First-principles data

Task: estimate the r2SCAN+SOC result for BaMnP₂S₈ (#147).
Answer: MAE per unit volume 0.048 MJ/m³, magnetocrystalline anisotropy energy 0.078 meV per magnetic atom and spin contribution to the magnetization 0.13 T

Task: estimate the r2SCAN meta-GGA result for the potassium yttrium fluoride KYF₄ (#144).
Answer: cell volume per atom 16.1 Å^3/atom